We ran r2SCAN+rVV10 with PBEsol's Born charges and ε∞ on Sr₄Ti₃O₁₀:Zr (Ruddlesden-Popper structure, 2 Zr in place of Ti per 2 f.u.) (lowest-energy ordering found, zero-stress cell, space group P21/c, in-plane axes of the ideal RP cell labeled a ≤ b, single domain at 0 K under fixed strain) (remark: this method missed its lab check; the Ruddlesden-Popper cell can't hold tilts that may lower it) and found that its permittivity between fields of ±1 MV/cm (along b) is 149, its polarization induced by 1 MV/cm (along b) is 13.06 μC/cm² and its energy density stored at 1 MV/cm (along b) is 3.86 J/cm³.
We ran PBEsol on a perovskite cell of 8 CaTiO₃ units with 1 of its calcium atoms replaced by cadmium (at zero stress, Pm phase, pseudocubic a ≤ b ≤ c, monodomain, 0 K, strain held fixed) (remark: the same calculation in r2SCAN+rVV10 missed its lab check; the perovskite cell's tilts and polarity may come from its cation order; the cell is polar, so this may be a frozen ferroelectric's response; r2SCAN+rVV10 overestimates undoped CaTiO3's permittivity) and found that its permittivity between fields of ±1 MV/cm (along a) is 165, its polarization induced by 1 MV/cm (along a) is 14.51 μC/cm² and its energy density stored at 1 MV/cm (along a) is 6.01 J/cm³.
When perovskite BaZrO₃ with 1 Mg and 2 Ta both substituting for Zr per 8 formula units (lowest-energy arrangement found, stress-free relaxation, SG P4/m, pseudocubic axes chosen so a ≤ b ≤ c, single domain at 0 K with strain fixed) is calculated with LDA (remark: not checked against measurements), the permittivity between fields of ±1 MV/cm (along b) is 48.7, the polarization induced by 1 MV/cm (along b) is 4.22 μC/cm² and the energy density stored at 1 MV/cm (along b) is 2.10 J/cm³.
When rutile TiO2 with 1 Ga for Ti and 1 interstitial Li in 16 formula units (lowest arrangement found, stress-free, space group Cm, the ideal rutile cell's axes a ≤ b, single domain at 0 K and fixed strain) is calculated with r2SCAN+rVV10 with PBEsol's Born charges and ε∞ (remark: this method missed its lab check; the rutile cell can't hold a distortion that may lower it; undoped rutile TiO2 comes out much too soft), the permittivity between fields of ±1 MV/cm (along c) is 137, the polarization induced by 1 MV/cm (along c) is 12.05 μC/cm² and the energy density stored at 1 MV/cm (along c) is 5.97 J/cm³.
We ran LDA on Zn-substituted rocksalt CaO (8 Zn_Ca per 16-f.u. cell) (single quasirandom supercell, lattice fixed at its zero-stress parameters, P1 symmetry, a ≤ b ≤ c in pseudocubic notation, single-domain state at 0 K) (remark: not checked against measurements) and found that its permittivity between fields of ±1 MV/cm (along b) is 21.6, its polarization induced by 1 MV/cm (along b, in the stiffer sense) is 1.77 μC/cm², its energy density stored at 1 MV/cm (along b, in the stiffer sense) is 0.88 J/cm³, its polarization induced by 1 MV/cm (along b, in the softer sense) is 1.89 μC/cm² and its energy density stored at 1 MV/cm (along b, in the softer sense) is 0.96 J/cm³.
When perovskite NaTaO3 ((111) film at -2% biaxial strain, space group P21/c, pseudocubic axes a ≤ b ≤ c, single domain at 0 K and fixed strain) is calculated with LDA (remark: the same calculation in r2SCAN+rVV10 missed its lab check; the soft mode is very sensitive to the pseudopotentials), the permittivity between fields of ±1 MV/cm (normal to the film) is 101, the polarization induced by 1 MV/cm (normal to the film) is 8.82 μC/cm² and the energy density stored at 1 MV/cm (normal to the film) is 4.29 J/cm³.
We ran LDA on anatase TiO2 with 1 In for Ti and 1 Ta for Ti in 16 formula units (lowest arrangement found, stress-free, space group Pmm2, the ideal anatase cell's axes a ≤ b, single domain at 0 K and fixed strain) (remark: the same calculation in r2SCAN+rVV10 missed its lab check; functionals disagree on whether it's polar) and found that its permittivity between fields of ±1 MV/cm (along b) is 56.2, its polarization induced by 1 MV/cm (along b) is 4.89 μC/cm² and its energy density stored at 1 MV/cm (along b) is 2.42 J/cm³.
When perovskite CaTiO3 with 4 Na for Ca and 4 Ta for Ti in 8 formula units (one quasi-random cell, stress-free, space group P1, pseudocubic axes a ≤ b ≤ c, single domain at 0 K and fixed strain) is calculated with PBEsol (remark: the same calculation in r2SCAN+rVV10 missed its lab check; the perovskite cell's tilts and polarity may come from its cation order; the cell is polar, so this may be a frozen ferroelectric's response; r2SCAN+rVV10 overestimates undoped CaTiO3's permittivity), the permittivity between fields of ±1 MV/cm (along a) is 117, the polarization induced by 1 MV/cm (along a, in the stiffer sense) is 9.81 μC/cm², the energy density stored at 1 MV/cm (along a, in the stiffer sense) is 4.28 J/cm³, the polarization induced by 1 MV/cm (along a, in the softer sense) is 10.73 μC/cm² and the energy density stored at 1 MV/cm (along a, in the softer sense) is 4.77 J/cm³.
When Na/F co-doped BaZrO₃ perovskite (1 Na replacing Ba and 1 F replacing O per 8 f.u.) (lowest-energy arrangement found, fully relaxed cell, space group Amm2, pseudocubic a ≤ b ≤ c, monodomain at 0 K, strain held fixed) is calculated with r2SCAN+rVV10 with PBEsol's Born charges and ε∞ (remark: not checked against measurements), the permittivity between fields of ±1 MV/cm (along b) is 63.0, the polarization induced by 1 MV/cm (along b, in the stiffer sense) is 4.92 μC/cm², the energy density stored at 1 MV/cm (along b, in the stiffer sense) is 2.14 J/cm³, the polarization induced by 1 MV/cm (along b, in the softer sense) is 6.06 μC/cm² and the energy density stored at 1 MV/cm (along b, in the softer sense) is 2.42 J/cm³.
We ran r2SCAN+rVV10 with PBEsol's Born charges and ε∞ on perovskite BaTiO3 with 2 La for Ba and 2 Sc for Ti in 8 formula units (one quasi-random cell, stress-free, space group Cm, pseudocubic axes a ≤ b ≤ c, single domain at 0 K and fixed strain) (remark: this method missed its lab check; the cell is polar, so this may be a frozen ferroelectric's response) and found that its permittivity between fields of ±1 MV/cm (along c) is 75.1, its polarization induced by 1 MV/cm (along c, in the stiffer sense) is 4.80 μC/cm², its energy density stored at 1 MV/cm (along c, in the stiffer sense) is 2.31 J/cm³, its polarization induced by 1 MV/cm (along c, in the softer sense) is 8.33 μC/cm² and its energy density stored at 1 MV/cm (along c, in the softer sense) is 4.94 J/cm³.
When anatase-phase TiO₂ in which 1 Bi and 1 Ta replace Ti atoms in a cell of 16 formula units (lowest in energy of the arrangements tried, relaxed to σij = 0, P1 space group, ideal anatase frame with a ≤ b, one domain, fixed-strain response at 0 K) is calculated with LDA (remark: the same calculation in r2SCAN+rVV10 missed its lab check; the cell is polar, so this may be a frozen ferroelectric's response), the permittivity between fields of ±1 MV/cm (along b) is 70.5, the polarization induced by 1 MV/cm (along b, in the stiffer sense) is 5.04 μC/cm², the energy density stored at 1 MV/cm (along b, in the stiffer sense) is 2.36 J/cm³, the polarization induced by 1 MV/cm (along b, in the softer sense) is 7.27 μC/cm² and the energy density stored at 1 MV/cm (along b, in the softer sense) is 2.53 J/cm³.